## YScAs (P4/nmm), (101)-oriented surface, 10.8 Å slab
DFT-PBEsol results
surface energy: 1.67 J/m²

## MnFe3 (I4/mmm), (100)-oriented surface, 6.9 Å slab
PET-OMat-S (machine-learned potential) results
surface energy: 2.52 J/m²